Calculated properties

## TlInF3 (C2/m), (010) surface, 8.7 Å film
HSE06 results
computed minimum vertical band gap: 3.162 eV